At the r2SCAN+rVV10 level, CH4 adsorbed on amine-functionalized monoclinic HfO2(001) with bridging NH2 and bridging OH at 3.8 and 3.8 per nm², respectively (intact molecule, surface coverage 0.95 nm^-2) (remark: the surface is metastable, as it has a lower form) shows a net Bader charge on the adsorbate of -0.01 e and a vacuum level shift on adsorption of -0.03 eV.
According to rev-vdW-DF2, Ru(acac) adsorbed on Ru/Si-terminated CsCl-type RuSi(110) (acac: acetylacetonate) has a net Bader charge on the adsorbate of -0.43 e, a work function change on adsorption (one adsorbate per 0.97 nm²) of -1.32 eV and a highest harmonic wavenumber of the adsorbate of 3112 cm-1.
At the r2SCAN+rVV10 level, SiMe4 adsorbed on bare α-quartz SiO2(0001), closed by siloxane bridges (intact molecule, surface coverage 0.70 nm^-2) shows a net Bader charge on the adsorbate of 0.01 e and a vacuum level shift on adsorption of 0.02 eV.
According to r2SCAN+rVV10, the GeCl4/anatase TiO2(101) adsorption system with a bare substrate (intact molecule, surface coverage 0.86 nm^-2) (remark: at best metastable, as a reacted form is lower in r2SCAN+rVV10) has a net Bader charge on the adsorbate of 0.04 e and a vacuum level shift on adsorption of -0.39 eV.
According to r2SCAN+rVV10, hexafluorobutadiene adsorbed on AlN(0001), with NH2 on three in four of the top Al atoms and NH3 on the rest (intact molecule, surface coverage 1.00 nm^-2) (remark: the slab has an unscreened polarization field; at best metastable, as a reacted form is lower in r2SCAN+rVV10) has a net Bader charge on the adsorbate of -0.04 e and a vacuum level shift on adsorption of 0.06 eV.
At the r2SCAN+rVV10 level, BMe3 adsorbed on bare RuAl(110) (coverage 1.00 per nm², intact) shows a net Bader charge on the adsorbate of -0.46 e and a work function change on adsorption of -0.54 eV.
According to r2SCAN+rVV10, SF6 adsorbed on bare NiAl(110) (coverage 1.08 per nm², intact) (remark: at best metastable, as a reacted form is lower in r2SCAN+rVV10) has a net Bader charge on the adsorbate of -0.05 e and a work function change on adsorption of -0.08 eV.
At the r2SCAN+rVV10 level, ZrCp2Me2 adsorbed on bare Cu(111) (coverage 1.14 per nm², intact) shows a net Bader charge on the adsorbate of 0.04 e and a work function change on adsorption of -1.10 eV.
According to rev-vdW-DF2, O2 adsorbed on O-precovered Rh(211) with 16.9 O atoms per nm² (in-plane cell area 1.07 nm²) (remark: the surface itself rearranges; the layer rearranges into a higher form than its reference, and a lower one may exist; the layer has a lower arrangement that the search missed; may include a further rebuilding of the surface; the layer is metastable) has a net Bader charge on the adsorbate of -0.53 e, a work function change on adsorption of -0.48 eV and a highest harmonic wavenumber of the adsorbate of 929 cm-1.
At the rev-vdW-DF2 level, cyclo[CH2CH2CHCHCH] adsorbed on N/Ti-terminated TiN(100) shows a net Bader charge on the adsorbate of -0.56 e, a work function change on adsorption (one adsorbate per 1.07 nm²) of 0.12 eV and a highest harmonic wavenumber of the adsorbate of 3094 cm-1.
According to r2SCAN+rVV10, SiH2 adsorbed on bare NiSi(010), in the setting Pnma, whose b is the shortest axis (coverage 0.89 per nm², intact) (remark: the thin slab distorts; the surface is metastable, as it has a lower form; at best metastable, as a reacted form is lower in r2SCAN+rVV10; a bond of the surface opens) has a net Bader charge on the adsorbate of 0.16 e and a work function change on adsorption of 0.08 eV.
At the r2SCAN+rVV10 level, Mo(C6H6)2 adsorbed on bare θ-TaN(0001), ending in Ta (intact molecule, surface coverage 1.12 nm^-2) (remark: partly dissociated, with a bond stretched by over 18%; the surface is metastable, as it has a lower form) shows a net Bader charge on the adsorbate of -2.16 e and a work function change on adsorption of -2.25 eV.
According to rev-vdW-DF2, Ru(CH2C(CH)CH2)(C6H6)/Ru(0001) has a net Bader charge on the adsorbate of -0.29 e, a work function change on adsorption (one adsorbate per 1.59 nm²) of -1.11 eV and a highest harmonic wavenumber of the adsorbate of 3113 cm-1.
At the rev-vdW-DF2 level, CCHCHCHCC_ads on molybdenum (321) shows a net Bader charge on the adsorbate of -2.56 e, a work function change on adsorption (one adsorbate per 1.11 nm²) of -0.27 eV and a highest harmonic wavenumber of the adsorbate of 3058 cm-1.
At the r2SCAN+rVV10 level, SiH3(NEt2) adsorbed on hydroxylated α-Al2O3(0001), with 15.3 bridging OH per nm² (intact molecule, surface coverage 0.73 nm^-2) shows a net Bader charge on the adsorbate of 0.03 e and a vacuum level shift on adsorption of -0.04 eV.
According to rev-vdW-DF2, the Cl adatom on Al/Sc-terminated Al3Sc(111) at an initial N coverage of 12.1 nm⁻² (in-plane cell area 1.16 nm²) (remark: the surface itself rearranges; the layer rearranges into a lower form than its reference; the layer has a lower arrangement that the search missed; may include a further rebuilding of the surface) has a net Bader charge on the adsorbate of -0.85 e, a work function change on adsorption of 0.32 eV and a highest harmonic wavenumber of the adsorbate of 255 cm-1.
At the r2SCAN+rVV10 level, SiH2(NHtBu)2 adsorbed on bare Co(0001) (coverage 0.68 per nm², intact) (remark: at best metastable, as a reacted form is lower in r2SCAN+rVV10) shows a net Bader charge on the adsorbate of -0.04 e, a work function change on adsorption of -1.16 eV and a magnitude of the adsorbate's Hirshfeld spin moment of 0.10 μB.
According to rev-vdW-DF2, adsorbed Co(PF2)(PF3) on Al/Co-terminated CoAl(110) (remark: some starts fell apart, so it may be short-lived) has a net Bader charge on the adsorbate of -0.62 e, a work function change on adsorption (one adsorbate per 0.91 nm²) of 0.60 eV and a highest harmonic wavenumber of the adsorbate of 842 cm-1.
At the r2SCAN+rVV10 level, TaCl5 adsorbate on Si(111) with a complete Si–H termination layer (intact molecule, surface coverage 0.87 nm^-2) shows a net Bader charge on the adsorbate of -0.08 e and a vacuum level shift on adsorption of 0.20 eV.
At the r2SCAN+rVV10 level, adsorbed atomic F on GaAs(110) with all top Ga sites OH-terminated and all top As sites H-terminated (one per site) (0.74/nm² coverage) (remark: a self-trapped state could be lower; the gap nearly closes, so it's sensitive to the cell and method; the surface is metastable, as it has a lower form; at best metastable, as a reacted form is lower in r2SCAN+rVV10; a bond of the surface opens) shows a net Bader charge on the adsorbate of -0.76 e, a vacuum level shift on adsorption of 0.46 eV and a magnitude of the adsorbate's Hirshfeld spin moment of 0.00 μB.
According to rev-vdW-DF2, SiHCl2 adsorbed on Co/Si-terminated CoSi(100) precovered with 20.5 Co per nm² (1.17 nm² cell) (remark: an adsorbed state may be short-lived) has a net Bader charge on the adsorbate of -0.18 e, a work function change on adsorption of -0.08 eV and a highest harmonic wavenumber of the adsorbate of 1476 cm-1.
At the r2SCAN+rVV10 level, CF2 adsorbed on the hydroxylated (010) surface of β-Ga2O3 bearing 5.8 terminal OH/nm² and 5.8 bridging OH/nm² (intact molecule, surface coverage 0.73 nm^-2) (remark: at best metastable, as a reacted form is lower in r2SCAN+rVV10; a bond of the surface opens) shows a net Bader charge on the adsorbate of 0.06 e and a vacuum level shift on adsorption of 0.00 eV.
At the rev-vdW-DF2 level, Ni(NO) adsorbed on δ-Ni2Si(100) (b < a < c setting) with Ni termination shows a net Bader charge on the adsorbate of -0.03 e, a work function change on adsorption (one adsorbate per 1.05 nm²) of -0.07 eV and a highest harmonic wavenumber of the adsorbate of 1822 cm-1.
At the r2SCAN+rVV10 level, CoCp2 adsorbed on β-Si3N4(0001) with 6.0 F and 6.0 NH per nm² (intact molecule, surface coverage 0.67 nm^-2) shows a net Bader charge on the adsorbate of 0.04 e, a vacuum level shift on adsorption of -0.16 eV and a magnitude of the adsorbate's Hirshfeld spin moment of 0.99 μB.